Relaxed structures from a DFT study of Cu on In's site at the In core of the 90° Shockley partial in InP (F-43m)

They can include metastable forms and reference structures, such as a clean host or a free molecule. Learned potentials proposed many of the starting structures, and made any amorphous part.

The defect in the dipole's cell (CuIn287P288, charge -2), relaxed in r2SCAN:
576
Lattice="20.4103 -20.5032 0.021 22.9027 20.5032 -0.0398 0 0 16.707" pbc="T T T"
P 21.255 -17.524 0.019
P 16.283 -14.096 0.027
In 18.701 -13.246 0.019
P 11.416 -10.678 0.033
P 18.673 -10.68 0.014
In 13.839 -9.808 0.01
In 21.087 -9.828 0.005
P 21.13 -7.265 0.004
In 8.95 -6.376 0.02
In 16.325 -6.398 0.002
In 30.687 -6.45 0.003
P 37.673 -3.884 0.019
P 8.854 -3.821 0.01
In 3.993 -2.97 0.008
In 18.915 -2.984 -0.005
P 3.676 -0.42 0.002
In 1.229 0.428 0.002
In 8.131 0.452 0.015
P 36.887 2.933 0.019
P 15.005 3.112 -0.005
In 39.297 3.839 0.001
In 10.269 3.932 -0.012
In 17.38 3.916 -0.002
P 24.596 6.422 -0.014
P 31.885 6.351 0.029
P 17.441 6.457 -0.001
In 34.314 7.235 0.01
In 19.832 7.302 -0.01
In 27.022 7.263 -0.009
P 27.052 9.825 -0.008
P 19.84 9.851 -0.002
In 15.043 10.656 0.02
In 22.24 10.705 -0.01
In 29.474 10.679 0.005
P 29.44 13.243 -0.011
P 22.192 13.259 -0.007
In 17.381 14.077 0.001
In 24.598 14.114 -0.015
P 24.484 16.669 -0.02
In 19.629 17.513 -0.009
In 31.891 3.763 0.078
P 15.001 13.197 0.064
In 33.121 -3.053 0.194
In 14.534 0.603 0.219
P 33.817 -0.642 0.718
In 12.063 0.608 1.529
P 35.979 -0.519 1.932
In 12.669 -6.317 2.045
P 12.759 -3.736 1.953
P 29.971 -0.498 1.961
P 22.921 -0.423 2.045
In 25.374 0.443 1.966
P 25.704 2.991 2.046
P 11.433 3.051 2.043
In 28.171 3.811 2.047
In 6.747 3.912 2.046
In 9.06 7.3 2.042
P 22.912 20.07 2.032
P 17.64 -17.513 2.119
In 20.048 -16.66 2.106
P 19.92 -14.1 2.103
P 27.081 -14.046 2.073
In 15.028 -13.281 2.116
In 22.324 -13.25 2.092
P 15.033 -10.693 2.105
P 22.284 -10.689 2.091
P 29.449 -10.666 2.075
In 31.862 -9.884 2.082
In 10.215 -9.774 2.124
In 17.459 -9.83 2.103
In 24.681 -9.823 2.085
P 31.85 -7.353 2.074
P 17.509 -7.258 2.105
P 24.71 -7.267 2.082
P 10.229 -7.186 2.109
In 19.935 -6.405 2.093
In 27.111 -6.422 2.072
P 27.204 -3.866 2.057
P 5.236 -3.819 2.115
P 20.084 -3.842 2.094
In 22.511 -2.965 2.069
In 29.604 -3.04 2.054
In 36.508 -3.009 2.118
In 7.657 -2.92 2.14
In 15.278 -2.933 2.068
P 15.897 -0.442 2.127
In 4.807 0.427 2.136
In 18.268 0.433 2.107
In 40.896 0.436 2.075
P 4.397 2.973 2.084
P 18.505 2.99 2.083
In 35.567 3.681 2.112
In 20.898 3.866 2.077
In 13.793 3.959 2.06
P 35.51 6.297 2.087
P 21.002 6.423 2.08
P 28.243 6.384 2.069
P 13.846 6.488 2.084
In 30.682 7.229 2.121
In 16.25 7.284 2.089
In 23.406 7.286 2.078
P 16.247 9.825 2.103
P 23.436 9.844 2.082
P 30.704 9.814 2.094
In 18.635 10.692 2.089
In 25.849 10.7 2.081
P 18.582 13.24 2.092
P 25.815 13.26 2.08
In 20.972 14.104 2.081
In 28.232 14.125 2.082
P 20.847 16.654 2.075
In 23.235 17.519 2.061
In 34.226 -6.49 2.196
P 7.26 -0.378 2.243
P 33.037 2.861 2.214
P 34.164 -3.964 2.316
In 32.323 0.37 2.497
P 12.331 -0.432 3.884
In 28.801 0.423 4.011
In 37.217 0.397 4.044
P 30.636 -4.07 4.122
In 26.074 -2.986 4.143
In 11.632 -2.897 4.103
P 26.408 -0.438 4.117
P 39.706 -0.429 4.149
P 14.927 2.976 4.128
P 7.875 3.115 4.15
In 24.506 3.856 4.141
In 10.26 3.953 4.134
P 10.258 6.492 4.125
P 21.233 -17.522 4.203
In 23.628 -16.665 4.195
P 16.286 -14.102 4.199
P 23.507 -14.108 4.186
In 18.703 -13.251 4.191
In 25.896 -13.245 4.18
P 11.419 -10.69 4.204
P 18.676 -10.686 4.186
P 25.85 -10.693 4.175
In 28.246 -9.862 4.166
In 13.832 -9.781 4.186
In 21.089 -9.834 4.18
P 21.13 -7.272 4.177
P 28.242 -7.325 4.163
P 13.858 -7.192 4.167
In 30.658 -6.586 4.164
In 16.305 -6.37 4.191
In 23.535 -6.403 4.168
In 9.03 -6.246 4.201
P 37.697 -3.865 4.205
P 16.424 -3.803 4.2
P 23.666 -3.845 4.159
P 9.066 -3.639 4.204
In 3.944 -2.994 4.193
In 18.889 -2.965 4.18
P 3.552 -0.452 4.168
P 19.341 -0.43 4.238
In 1.146 0.428 4.172
In 14.72 0.404 4.212
In 21.773 0.442 4.167
P 29.352 2.941 4.161
P 22.082 2.993 4.158
P 36.88 2.959 4.19
In 17.313 3.843 4.163
In 39.3 3.833 4.163
P 31.879 6.339 4.229
P 17.408 6.401 4.176
P 24.615 6.42 4.157
In 34.314 7.219 4.175
In 12.655 7.302 4.171
In 19.802 7.268 4.169
In 27.039 7.275 4.155
P 12.645 9.836 4.166
P 19.823 9.823 4.174
P 27.08 9.845 4.163
In 15.052 10.642 4.197
In 22.221 10.688 4.17
In 29.504 10.725 4.175
P 15.025 13.174 4.236
P 22.172 13.242 4.171
P 29.51 13.307 4.164
In 17.388 14.091 4.185
In 24.575 14.097 4.165
P 24.443 16.649 4.158
In 19.65 17.534 4.164
In 31.865 3.75 4.297
In 32.935 -3.117 4.4
In 8.364 0.599 4.372
P 32.238 -0.629 4.985
In 10.835 0.597 5.656
P 30.18 -0.646 5.884
P 27.179 -3.895 6.238
In 29.582 -3.136 6.197
P 36.161 -0.452 6.195
In 40.882 0.436 6.238
In 25.323 0.459 6.234
P 11.437 3.042 6.184
P 25.682 3.003 6.243
In 20.888 3.848 6.244
In 28.133 3.849 6.225
In 13.822 3.868 6.228
P 13.839 6.421 6.238
In 9.06 7.29 6.223
In 23.403 7.27 6.244
P 25.803 13.239 6.249
In 28.217 14.102 6.246
P 22.906 20.073 6.24
P 17.619 -17.513 6.301
In 20.03 -16.663 6.296
P 19.909 -14.101 6.285
P 27.081 -14.063 6.278
In 22.316 -13.254 6.28
In 15.072 -13.233 6.288
P 15.05 -10.659 6.274
P 22.276 -10.693 6.273
P 29.448 -10.671 6.256
In 31.854 -9.864 6.277
In 10.217 -9.779 6.289
In 17.475 -9.82 6.275
In 24.674 -9.83 6.264
P 17.521 -7.256 6.267
P 24.699 -7.275 6.259
P 31.844 -7.331 6.277
P 10.227 -7.189 6.286
In 34.236 -6.499 6.337
In 19.944 -6.405 6.266
In 27.103 -6.448 6.255
In 12.663 -6.307 6.276
P 5.206 -3.85 6.272
P 20.088 -3.847 6.26
P 12.734 -3.721 6.284
In 22.512 -2.974 6.252
In 36.497 -2.994 6.283
In 7.614 -2.923 6.271
In 15.234 -2.916 6.309
P 7.002 -0.435 6.29
P 22.911 -0.433 6.263
In 4.633 0.416 6.293
In 18.104 0.437 6.315
P 4.384 2.977 6.266
P 18.481 2.981 6.255
In 35.655 3.824 6.294
In 6.752 3.889 6.272
P 20.996 6.409 6.253
P 28.232 6.411 6.253
P 35.558 6.395 6.27
In 16.23 7.265 6.264
In 30.672 7.252 6.296
P 16.24 9.81 6.285
P 23.431 9.828 6.254
P 30.7 9.83 6.269
In 18.629 10.679 6.263
In 25.845 10.681 6.251
P 18.581 13.228 6.269
In 20.968 14.103 6.261
P 20.841 16.654 6.257
In 23.228 17.521 6.251
P 34.18 -3.969 6.42
P 15.643 -0.378 6.44
P 33.223 2.936 6.385
In 33.787 0.428 6.729
P 10.537 -0.445 8.013
In 29.128 0.424 8.125
P 26.62 -0.431 8.231
In 28.27 -9.831 8.347
P 28.285 -7.282 8.345
P 13.882 -7.224 8.348
In 23.539 -6.398 8.349
P 30.737 -3.903 8.325
P 23.682 -3.836 8.339
In 26.093 -2.958 8.321
In 11.254 -2.903 8.268
P 39.751 -0.438 8.343
In 21.727 0.444 8.336
In 37.318 0.367 8.314
P 7.927 2.981 8.33
P 22.057 2.992 8.341
P 29.398 2.969 8.284
P 14.999 3.1 8.338
In 10.268 3.913 8.259
In 17.372 3.907 8.345
In 24.482 3.863 8.33
P 24.594 6.419 8.341
P 10.252 6.456 8.302
In 12.652 7.263 8.319
In 19.828 7.295 8.343
In 27.02 7.26 8.345
P 12.65 9.801 8.328
P 27.051 9.821 8.347
In 22.234 10.697 8.344
P 22.182 13.25 8.347
P 29.439 13.239 8.343
In 24.587 14.102 8.341
P 24.462 16.655 8.334
In 19.627 17.512 8.346
P 21.239 -17.522 8.383
In 23.639 -16.668 8.389
P 16.282 -14.097 8.383
P 23.516 -14.106 8.366
In 18.7 -13.246 8.377
In 25.899 -13.217 8.362
P 11.416 -10.678 8.384
P 18.673 -10.68 8.368
P 25.868 -10.665 8.353
In 13.837 -9.801 8.368
In 21.087 -9.828 8.362
P 21.13 -7.264 8.358
In 30.687 -6.451 8.357
In 8.946 -6.368 8.374
In 16.323 -6.398 8.361
P 37.672 -3.885 8.373
P 8.845 -3.816 8.376
P 16.466 -3.84 8.359
In 3.969 -2.984 8.374
In 18.911 -2.985 8.356
P 3.569 -0.446 8.424
P 19.313 -0.446 8.371
In 1.157 0.427 8.39
In 8.14 0.397 8.401
P 36.885 2.931 8.374
In 31.892 3.763 8.43
In 39.294 3.838 8.359
P 17.437 6.449 8.352
P 31.886 6.351 8.382
In 34.315 7.235 8.362
P 19.835 9.844 8.352
In 15.041 10.653 8.371
In 29.473 10.677 8.36
P 15 13.195 8.417
In 17.379 14.076 8.355
In 33.122 -3.054 8.548
In 14.514 0.593 8.568
P 33.82 -0.643 9.07
In 11.985 0.651 9.771
P 12.724 -3.693 10.313
P 29.975 -0.499 10.313
P 35.978 -0.522 10.287
In 25.376 0.442 10.322
P 11.436 3.084 10.344
P 27.09 -14.081 10.432
P 22.284 -10.69 10.446
P 29.453 -10.686 10.43
In 31.861 -9.891 10.433
In 24.68 -9.823 10.441
P 31.849 -7.359 10.427
P 24.71 -7.268 10.435
In 19.936 -6.408 10.448
In 27.112 -6.423 10.427
In 12.657 -6.285 10.402
P 27.206 -3.868 10.41
In 22.511 -2.967 10.424
In 29.606 -3.041 10.407
In 15.253 -2.942 10.427
P 22.924 -0.426 10.405
In 40.881 0.434 10.449
P 4.429 2.957 10.433
P 18.485 2.983 10.44
P 25.704 2.99 10.401
In 28.17 3.81 10.401
In 6.805 3.865 10.448
In 20.883 3.858 10.434
In 13.794 3.973 10.391
P 35.509 6.298 10.441
P 20.993 6.416 10.435
P 28.243 6.383 10.424
P 13.844 6.497 10.429
In 9.063 7.275 10.396
In 16.248 7.286 10.439
In 23.399 7.28 10.432
P 23.431 9.837 10.436
P 30.704 9.813 10.448
In 18.633 10.69 10.442
In 25.844 10.694 10.435
P 18.579 13.238 10.447
P 25.811 13.252 10.432
In 20.969 14.1 10.436
In 28.226 14.123 10.434
P 20.841 16.65 10.431
In 23.23 17.515 10.421
P 22.89 20.063 10.431
P 17.637 -17.514 10.478
In 20.045 -16.661 10.473
P 19.918 -14.1 10.461
In 15.026 -13.28 10.471
In 22.324 -13.252 10.455
P 15.033 -10.693 10.459
In 10.216 -9.775 10.474
In 17.458 -9.831 10.458
P 17.51 -7.26 10.461
P 10.228 -7.188 10.457
In 34.225 -6.494 10.549
P 5.226 -3.827 10.467
P 20.085 -3.845 10.451
In 36.508 -3.012 10.473
In 7.628 -2.863 10.487
P 15.817 -0.442 10.523
In 4.856 0.399 10.473
In 18.208 0.429 10.486
In 35.566 3.682 10.466
In 30.682 7.228 10.475
P 16.245 9.826 10.455
P 33.037 2.861 10.568
P 34.164 -3.966 10.67
P 7.305 -0.341 10.652
In 32.326 0.369 10.849
P 12.059 -0.358 12.25
In 28.806 0.423 12.363
In 37.21 0.397 12.404
In 10.227 3.886 12.434
In 23.661 -16.683 12.542
P 23.517 -14.12 12.539
In 18.702 -13.252 12.546
In 25.905 -13.248 12.524
P 18.676 -10.688 12.541
P 25.852 -10.696 12.526
In 28.25 -9.87 12.518
In 13.828 -9.776 12.536
In 21.089 -9.836 12.534
P 21.132 -7.275 12.53
P 28.244 -7.331 12.516
P 13.854 -7.186 12.513
In 30.659 -6.588 12.517
In 16.303 -6.372 12.545
In 23.536 -6.404 12.521
In 9.021 -6.262 12.547
P 30.637 -4.072 12.475
P 23.669 -3.847 12.511
P 9.035 -3.674 12.536
In 3.951 -2.985 12.544
In 18.885 -2.97 12.533
In 26.076 -2.987 12.496
In 11.553 -2.889 12.461
P 3.603 -0.442 12.536
P 26.414 -0.44 12.468
P 39.694 -0.432 12.519
In 1.191 0.428 12.54
In 21.762 0.439 12.52
P 7.921 2.927 12.503
P 29.354 2.941 12.515
P 14.889 2.982 12.479
P 22.075 2.99 12.512
P 36.878 2.96 12.546
In 17.293 3.836 12.519
In 39.297 3.832 12.521
In 24.501 3.854 12.495
P 10.255 6.439 12.48
P 17.398 6.395 12.529
P 24.611 6.417 12.51
In 34.314 7.22 12.528
In 12.64 7.286 12.517
In 19.795 7.264 12.523
In 27.036 7.272 12.509
P 12.64 9.823 12.519
P 19.82 9.82 12.528
P 27.076 9.842 12.516
In 15.046 10.635 12.549
In 22.219 10.687 12.524
In 29.5 10.72 12.528
P 22.174 13.241 12.525
P 29.503 13.299 12.515
In 17.385 14.087 12.539
In 24.578 14.099 12.518
P 24.45 16.651 12.512
In 19.648 17.531 12.521
P 21.255 -17.523 12.556
P 16.285 -14.104 12.553
P 11.418 -10.69 12.556
P 37.695 -3.869 12.56
P 16.419 -3.806 12.552
P 19.326 -0.434 12.591
In 14.561 0.421 12.56
Cu 7.788 0.704 12.575
P 31.879 6.339 12.583
P 15.022 13.169 12.589
In 31.865 3.75 12.65
In 32.936 -3.119 12.754
P 32.239 -0.63 13.338
P 30.181 -0.647 14.237
In 11.155 0.639 14.367
In 29.582 -3.136 14.55
P 7.308 -0.345 14.48
In 6.809 3.883 14.548
In 20.041 -16.666 14.641
P 19.913 -14.104 14.637
P 27.091 -14.067 14.62
In 22.32 -13.258 14.624
In 15.07 -13.234 14.64
P 15.049 -10.66 14.621
P 22.278 -10.695 14.624
P 29.454 -10.68 14.607
In 31.856 -9.866 14.63
In 10.218 -9.782 14.644
In 17.475 -9.822 14.627
In 24.674 -9.829 14.612
P 17.523 -7.259 14.618
P 24.7 -7.274 14.611
P 31.844 -7.333 14.631
P 10.226 -7.194 14.636
In 19.946 -6.408 14.617
In 27.104 -6.448 14.605
In 12.659 -6.309 14.622
P 20.091 -3.851 14.609
P 27.179 -3.896 14.59
P 5.238 -3.824 14.62
P 12.725 -3.716 14.614
In 22.514 -2.977 14.603
In 36.496 -2.995 14.637
In 7.646 -2.872 14.603
P 36.155 -0.454 14.552
P 22.919 -0.436 14.605
In 4.854 0.412 14.584
In 40.895 0.438 14.593
In 25.328 0.459 14.582
P 4.437 2.966 14.608
P 18.469 2.981 14.607
P 25.683 3.003 14.593
P 11.414 3.123 14.568
In 20.88 3.848 14.595
In 28.134 3.849 14.577
In 35.653 3.825 14.649
In 13.843 3.892 14.596
P 13.832 6.437 14.596
P 20.994 6.409 14.606
P 28.232 6.411 14.606
P 35.557 6.396 14.624
In 9.067 7.278 14.568
In 16.231 7.269 14.619
In 23.403 7.273 14.597
In 30.671 7.252 14.65
P 16.239 9.813 14.638
P 23.435 9.833 14.607
P 30.7 9.829 14.623
In 18.63 10.681 14.616
In 25.849 10.69 14.604
P 18.584 13.229 14.623
P 25.816 13.251 14.602
In 20.971 14.105 14.614
In 28.231 14.123 14.596
P 20.848 16.657 14.612
In 23.237 17.524 14.603
P 22.924 20.075 14.593
P 17.628 -17.512 14.653
In 34.236 -6.501 14.691
In 15.229 -2.914 14.657
In 18.069 0.438 14.653
P 33.221 2.936 14.739
P 34.179 -3.97 14.775
P 15.588 -0.365 14.758
In 33.783 0.428 15.084
P 10.53 -0.49 16.528
In 29.128 0.423 16.478
In 11.282 -2.972 16.636
P 26.619 -0.431 16.583
P 29.397 2.968 16.637
In 23.653 -16.672 16.704
P 23.521 -14.109 16.712
In 25.898 -13.209 16.694
P 25.868 -10.659 16.7
In 28.27 -9.827 16.692
P 28.285 -7.279 16.696
P 13.886 -7.233 16.688
In 23.539 -6.398 16.702
P 30.736 -3.902 16.678
P 16.47 -3.84 16.7
P 23.682 -3.836 16.692
In 26.093 -2.958 16.673
P 19.327 -0.446 16.686
P 39.75 -0.438 16.689
In 21.737 0.446 16.671
In 37.318 0.369 16.665
P 7.921 3.019 16.683
P 22.061 2.994 16.688
In 24.485 3.866 16.679
P 10.254 6.47 16.666
In 12.657 7.27 16.688
P 12.651 9.806 16.685
